formula; space group; functional; result
In2BiGaO6; R3; GGA-PBE; conduction-band effective mass 0.58 m₀
HfCoNiSi2; P4/nmm; GGA-PBEsol; formation energy -0.8 eV atom⁻¹